reaction HCOOH* → HCO* + OH* on Ru(10-15) precovered with 2.4 Me-amd per nm², 1.69 nm² cell, Me-amd: N,N'-dimethylacetamidinate by rev-vdW-DF2 (remark: not checked against measurements; an adsorbed state may be short-lived) => surface reaction energy ΔE, each adsorbate in its own cell -1.09 eV